rhombohedral SrPb3Br8 (R-3m, no. 166)
functional: r²SCAN+rVV10
calculated E_g (1L): 3.43 eV
calculated smallest direct gap of the isolated layer: 3.86 eV
calculated E_g (monolayer, with SOC): 2.88 eV

rhombohedral Y4As3 (R-3m, no. 166)
functional: r²SCAN+rVV10
calculated E_g (1L): 0.00 eV

Mg2Al2Se3S2 (P-3m1)
functional: HSE06 hybrid DFT
calculated E_g (1L): 2.49 eV

monoclinic WO(P2O7) (C2/m, no. 12)
functional: r²SCAN+rVV10
calculated E_g (1L): 2.60 eV
calculated E_g (monolayer, with SOC): 2.59 eV

rhombohedral Zn2P2Se6 (R-3, no. 148)
functional: r²SCAN+rVV10
calculated E_g (1L): 1.88 eV
calculated smallest direct gap of the isolated layer: 2.09 eV

rhombohedral Na2TiCl6 (R-3, no. 148)
functional: HSE06 hybrid DFT
calculated E_g (1L): 3.79 eV

monoclinic PdSeO3 (C2/m, no. 12)
functional: HSE06 hybrid DFT
calculated E_g (1L): 1.94 eV

hexagonal KPb2(CO3)2F (P63/mmc, no. 194)
functional: HSE06 hybrid DFT
calculated E_g (1L): 4.42 eV

monoclinic Ge2P2S6 (Pc, no. 7)
functional: HSE06 hybrid DFT
calculated E_g (1L): 3.33 eV

trigonal Li2PuI6 (P-31m, no. 162)
functional: HSE06 hybrid DFT
calculated E_g (1L): 1.50 eV

monoclinic As2O3 (C2, no. 5)
functional: HSE06 hybrid DFT
calculated E_g (1L): 5.36 eV

KSn(C2O4)F (P21/c)
functional: r²SCAN+rVV10
calculated E_g (1L): 3.30 eV
calculated E_g (monolayer, with SOC): 3.29 eV

C17H11LaO11 (P-1)
functional: HSE06 hybrid DFT
calculated E_g (1L): 3.96 eV

monoclinic C3H3KO3 (P21/c, no. 14)
functional: HSE06 hybrid DFT
calculated E_g (1L): 4.35 eV

monoclinic Y2GeCl8 (C2/m, no. 12)
functional: HSE06 hybrid DFT
calculated E_g (1L): 4.01 eV

orthorhombic CmTeI (Pmmn, no. 59)
functional: HSE06 hybrid DFT
calculated E_g (1L): 2.45 eV

GaAl2Te3 (C2/m)
functional: HSE06 hybrid DFT
calculated E_g (1L): 2.38 eV

monoclinic Au2P2Se6 (C2/m, no. 12)
functional: r²SCAN+rVV10
calculated E_g (1L): 0.00 eV

hexagonal LiC12 (P6/mmm, no. 191)
functional: r²SCAN+rVV10
calculated E_g (1L): 0.00 eV

monoclinic Zn(H2PO4)2·2H2O (P21/c, no. 14)
functional: HSE06 hybrid DFT
calculated E_g (1L): 6.77 eV

SbAsO4 (P21/m)
functional: HSE06 hybrid DFT
calculated E_g (1L): 5.21 eV

monoclinic LaSbS2Br2 (P21/c, no. 14)
functional: HSE06 hybrid DFT
calculated E_g (1L): 3.37 eV

tetragonal Cu2WSe4 (I-42m, no. 121)
functional: HSE06 hybrid DFT
calculated E_g (1L): 2.05 eV

triclinic C14H15O22S4Sc3 (P-1, no. 2)
functional: HSE06 hybrid DFT
calculated E_g (1L): 4.72 eV

rhombohedral CaMgPBr (R-3m, no. 166)
functional: HSE06 hybrid DFT
calculated E_g (1L): 2.82 eV

monoclinic MoO(HSO4)(SO4) (P21/c, no. 14)
functional: HSE06 hybrid DFT
calculated E_g (1L): 3.46 eV

SnSe (Fmm2)
functional: HSE06 hybrid DFT
calculated E_g (1L): 1.68 eV

YGaF6 (C2/m)
functional: HSE06 hybrid DFT
calculated E_g (1L): 8.97 eV

hexagonal VS2 (P63/mmc, no. 194)
functional: HSE06 hybrid DFT
calculated E_g (1L): 0.58 eV

Mg2Ga2Se4S (P-3m1)
functional: HSE06 hybrid DFT
calculated E_g (1L): 1.85 eV

monoclinic CdIn2Br2Cl2 (C2/m, no. 12)
functional: HSE06 hybrid DFT
calculated E_g (1L): 3.65 eV

AuTeI (P21/c)
functional: r²SCAN+rVV10
calculated E_g (1L): 1.29 eV
calculated smallest direct gap of the isolated layer: 1.45 eV
calculated E_g (monolayer, with SOC): 1.14 eV